Computed values

- monoclinic HfO2 (P21/c), Si on Hf's site next to interstitial H, net spin 0 μB at charge +1 and 1 μB at charge 0: HISS (remark: one charge is never the lowest (negative U); such values missed their lab check) E(q = +1, Req of q = 0) − E(q = +1, Req of q = +1) 3.26 eV
- sapphire (alumina), H–F defect pair (H_i–F_O), net spin 0 μB at charge +2 and 1 μB at charge +1, in a metastable form at charge +2: r2SCAN (remark: one charge is never the lowest (negative U); the pair isn't bound at some charges; such values missed their lab check) E(q = +2, Req of q = +1) − E(q = +2, Req of q = +2) 4.20 eV
- HfZrO4 (Pc), Si on Hf's site, net spin 1 μB at charge -1 and 0 μB at charge -2: DD-r2SCAN (remark: a lower electronic state was found; such values missed their lab check) E(q = -1, Req of q = -2) − E(q = -1, Req of q = -1) 1.40 eV, Huang–Rhys S of the final charge state -1 after a vertical transition at the geometry of charge state -2 31, effective harmonic phonon energy of the q = -1 potential energy curve in the -1/-2 configuration coordinate diagram 40 meV, E(q = -2, Req of q = -1) − E(q = -2, Req of q = -2) 1.06 eV, Huang–Rhys S of the final charge state -2 after a vertical transition at the geometry of charge state -1 25, effective harmonic phonon energy of the q = -2 potential energy curve in the -1/-2 configuration coordinate diagram 36 meV
- cubic diamond (carbon), substitutional Pd atom (Pd_C), net spin 3 μB at charge -1 and 2 μB at charge -2: r2SCAN (remark: one charge would lose its carrier to a band; such values missed their lab check) E(q = -1, Req of q = -2) − E(q = -1, Req of q = -1) 0.18 eV, Huang–Rhys S of the final charge state -1 after a vertical transition at the geometry of charge state -2 5.5, effective harmonic phonon energy of the q = -1 potential energy curve in the -1/-2 configuration coordinate diagram 33 meV, E(q = -2, Req of q = -1) − E(q = -2, Req of q = -2) 0.12 eV, Huang–Rhys S of the final charge state -2 after a vertical transition at the geometry of charge state -1 3.7, effective harmonic phonon energy of the q = -2 potential energy curve in the -1/-2 configuration coordinate diagram 31 meV
- diamond cubic Si (Fd-3m), Al on Si's site next to interstitial Ni, net spin 1 μB at charge 0 and 0 μB at charge -1: HSE06 (remark: such values missed their lab check) E(q = 0, Req of q = -1) − E(q = 0, Req of q = 0) 0.12 eV, Huang–Rhys S of the final charge state 0 after a vertical transition at the geometry of charge state -1 9.8, effective harmonic phonon energy of the q = 0 potential energy curve in the 0/-1 configuration coordinate diagram 12 meV, E(q = -1, Req of q = 0) − E(q = -1, Req of q = -1) 0.11 eV, Huang–Rhys S of the final charge state -1 after a vertical transition at the geometry of charge state 0 9.5, effective harmonic phonon energy of the q = -1 potential energy curve in the 0/-1 configuration coordinate diagram 12 meV
- quartz (silica) (P3_221), K–C defect pair (K_i–C_O), net spin 2 μB at charge +1 and 1 μB at charge 0, in a metastable form at charge +1: r2SCAN (remark: from an extrapolated curve; such values missed their lab check) E(q = +1, Req of q = 0) − E(q = +1, Req of q = +1) 1.69 eV
- 4H-silicon carbide, O–C defect pair (O_i–C_i), net spin 1 μB at charge +1 and 0 μB at charge 0: DD-r2SCAN (remark: such values missed their lab check) E(q = +1, Req of q = 0) − E(q = +1, Req of q = +1) 0.93 eV, Huang–Rhys S of the final charge state +1 after a vertical transition at the geometry of charge state 0 22, effective harmonic phonon energy of the q = +1 potential energy curve in the +1/0 configuration coordinate diagram 40 meV, E(q = 0, Req of q = +1) − E(q = 0, Req of q = 0) 0.65 eV, Huang–Rhys S of the final charge state 0 after a vertical transition at the geometry of charge state +1 11, effective harmonic phonon energy of the q = 0 potential energy curve in the +1/0 configuration coordinate diagram 53 meV
- diamond-cubic germanium (Fd-3m), In–Ga defect pair (In_Ge–Ga_Ge), net spin 1 μB at charge -1 and 0 μB at charge -2: DD-r2SCAN (remark: the pair isn't bound at some charges; from an extrapolated curve; such values missed their lab check) E(q = -1, Req of q = -2) − E(q = -1, Req of q = -1) 0.12 eV, Huang–Rhys S of the final charge state -1 after a vertical transition at the geometry of charge state -2 7.9
- hafnon (hafnium silicate), Fe substituting for Hf (Fe_Hf), net spin 5 μB at charge -1 and 4 μB at charge -2: HISS (remark: such values missed their lab check) E(q = -1, Req of q = -2) − E(q = -1, Req of q = -1) 1.00 eV, Huang–Rhys S of the final charge state -1 after a vertical transition at the geometry of charge state -2 17, effective harmonic phonon energy of the q = -1 potential energy curve in the -1/-2 configuration coordinate diagram 49 meV, E(q = -2, Req of q = -1) − E(q = -2, Req of q = -2) 1.00 eV, Huang–Rhys S of the final charge state -2 after a vertical transition at the geometry of charge state -1 18, effective harmonic phonon energy of the q = -2 potential energy curve in the -1/-2 configuration coordinate diagram 47 meV
- c-indium oxide, vacancy–Sn defect pair (V_In–Sn_In), on the In site with 6 O neighbours at a mean 2.18 Å and the In site with 6 O neighbours at a mean 2.19 Å, net spin 1 μB at charge -1 and 0 μB at charge -2, in a metastable form at charge -2: r2SCAN (remark: one charge is never the lowest (negative U); such values missed their lab check) E(q = -1, Req of q = -2) − E(q = -1, Req of q = -1) 0.48 eV, Huang–Rhys S of the final charge state -1 after a vertical transition at the geometry of charge state -2 12, effective harmonic phonon energy of the q = -1 potential energy curve in the -1/-2 configuration coordinate diagram 28 meV, E(q = -2, Req of q = -1) − E(q = -2, Req of q = -2) 0.68 eV, Huang–Rhys S of the final charge state -2 after a vertical transition at the geometry of charge state -1 16, effective harmonic phonon energy of the q = -2 potential energy curve in the -1/-2 configuration coordinate diagram 36 meV
- wurtzite gallium nitride (P6_3mc), Ga–P defect pair (Ga_i–P_N), net spin 0 μB at charge +3 and 1 μB at charge +2, in a metastable form at charge +2: HISS (remark: one charge is never the lowest (negative U); such values missed their lab check) E(q = +3, Req of q = +2) − E(q = +3, Req of q = +3) 0.80 eV, Huang–Rhys S of the final charge state +3 after a vertical transition at the geometry of charge state +2 20, effective harmonic phonon energy of the q = +3 potential energy curve in the +3/+2 configuration coordinate diagram 36 meV, E(q = +2, Req of q = +3) − E(q = +2, Req of q = +2) 0.71 eV, Huang–Rhys S of the final charge state +2 after a vertical transition at the geometry of charge state +3 18, effective harmonic phonon energy of the q = +2 potential energy curve in the +3/+2 configuration coordinate diagram 34 meV
- monoclinic gallium oxide, H–C defect pair (H_i–C_O), on the O site with 3 Ga neighbours at a mean 1.91 Å, net spin 1 μB at charge +2 and 0 μB at charge +1, in a metastable form at charge +1: DD-r2SCAN (remark: it has rearranged away from the named sites; one charge is never the lowest (negative U); such values missed their lab check) E(q = +2, Req of q = +1) − E(q = +2, Req of q = +2) 1.64 eV, Huang–Rhys S of the final charge state +2 after a vertical transition at the geometry of charge state +1 38, effective harmonic phonon energy of the q = +2 potential energy curve in the +2/+1 configuration coordinate diagram 39 meV, E(q = +1, Req of q = +2) − E(q = +1, Req of q = +1) 2.12 eV, Huang–Rhys S of the final charge state +1 after a vertical transition at the geometry of charge state +2 42, effective harmonic phonon energy of the q = +1 potential energy curve in the +2/+1 configuration coordinate diagram 47 meV